DFT results

At the r2SCAN+SOC level, Sr substituting for Ca (next to 4 Ca and 12 Pt) in Ca-La-Pt compound Ca₃LaPt₈ (Cm, #8) (1 in 9) shows a DOS within ~0.4 eV of EF of 0.566 states/eV per atom.
According to DFT-r2SCAN, the Au-Ag-In compound AuAg₁₅In₄ (P4/mmm, #123) has a DOS within ~0.4 eV of EF of 0.291 states/eV per atom.
At the DFT-HSE06 level, Li substituting for Ag (site 6 of 6) in Ag-Cu compound Ag₂Cu (P3m1, #156) (1 in 24) shows a DOS within ~0.4 eV of EF of 0.230 states/eV per atom.
At the TM level, P substituting for S in 2H-NbS₂ (6.25% P) (remark: doubtful: the cells may differ in a second way, such as a distortion that only some of them made, so their differences needn't come from the stated change) shows a DOS within ~0.4 eV of EF of 0.540 states/eV per atom.
According to DFT-r2SCAN, a neutral Ti-on-Mo antisite (site 3 of 3) in titanium molybdenum selenide (TiMo₃Se₈) (Pmm2, #25) (48-atom cell) has a DOS within ~0.4 eV of EF of 0.434 states/eV per atom.
According to DFT-r2SCAN, the La-Ru-Sn compound La₅RuSn₂ (Pbam, #55) has a DOS within ~0.4 eV of EF of 0.803 states/eV per atom.
According to DFT-r2SCAN, S substituting for P in AsP₂Ta₃ (P6̄m2, #187) (1 in 8) has a DOS within ~0.4 eV of EF of 0.180 states/eV per atom.
According to MVS, a neutral Te-on-Ta antisite (6-fold site) in S₃TaTeW (P1, #1) (24-atom cell) has a DOS within ~0.4 eV of EF of 0.341 states/eV per atom.
According to r2SCAN+rVV10+SOC, Ag substituting for Ti in TiNbCo4Al2 (P-4m2) (1 in 4) has a DOS within ~0.4 eV of EF of 0.719 states/eV per atom.
According to DFT-HSE06, a neutral Si vacancy in As₂NbSi₂Ti (P4mm, #99) (24-atom cell) has a DOS within ~0.4 eV of EF of 0.291 states/eV per atom.
According to vdW-DF-cx, the Ca-Mg-Ni-In compound CaMgNi₂In₄ (Amm2, #38) has a DOS within ~0.4 eV of EF of 0.439 states/eV per atom.
According to DFT-HSE06, a neutral Zr vacancy in Zr-Pd compound ZrPd₂ (I4/mmm, #139) (27-atom cell) has a DOS within ~0.4 eV of EF of 0.470 states/eV per atom.
According to HSE12s, Zr6FeSb2 (P-62m) has a DOS within ~0.4 eV of EF of 0.683 states/eV per atom.
According to OFR2, the Ag-Cu-In compound Ag₄CuIn (Cm, #8) has a DOS within ~0.4 eV of EF of 0.286 states/eV per atom.
At the DFT-r2SCAN level, the Nb-Co-Pt compound NbCo₄Pt (F4̄3m, #216) shows a DOS within ~0.4 eV of EF of 1.005 states/eV per atom, a spin polarization near the Fermi level of -61.50 % and a maximum site-projected spin moment of 1.889 μ_B.
According to PBEsol+SOC, BiINdO₄Sb (I4/mmm, #139) has a DOS within ~0.4 eV of EF of 0.613 states/eV per atom, a maximum site-projected spin moment of 2.761 μ_B and a max. abs. orbital moment on a single atom of 1.842 μ_B.
At the DFT-HSE06 level, C₂GeSi₃Sn₂ (Pm, #6) shows a DOS within ~0.4 eV of EF of 0.110 states/eV per atom.
At the HISS level, Bi substituting for Al (site 1 of 2) in D022 Al₃Nb (1 in 27) shows a DOS within ~0.4 eV of EF of 0.174 states/eV per atom.
According to DFT-r2SCAN, Hf substituting for Zr in zirconium ruthenium silicide (Zr₄Ru₇Si₆) (Im3̄m, #229) (1 in 8) has a DOS within ~0.4 eV of EF of 0.595 states/eV per atom.
At the DFT-PBEsol level, Sc4In2O (I4/mmm) shows a DOS within ~0.4 eV of EF of 0.615 states/eV per atom.
According to vdW-DF-C09, the Ti-Ga compound Ti₅Ga₃ (C2/c, #15) has a DOS within ~0.4 eV of EF of 1.118 states/eV per atom, a spin polarization near the Fermi level of -4.76 % and a maximum site-projected spin moment of 0.359 μ_B.
At the r2SCAN+D3(BJ)+SOC level, the Sc-Ti-Cu-Al compound ScTiCu₄Al₂ (Fddd, #70) shows a DOS within ~0.4 eV of EF of 0.310 states/eV per atom.
At the DFT-r2SCAN level, a neutral Ni vacancy (13-fold site) in platinum nickel silicide (PtNi₃Si₂) (P4mm, #99) (24-atom cell) shows a DOS within ~0.4 eV of EF of 0.259 states/eV per atom.
According to DFT-HSE06, a neutral Y interstitial in CaYSc2Se4 (P2/m) (32-atom cell) has a DOS within ~0.4 eV of EF of 0.413 states/eV per atom.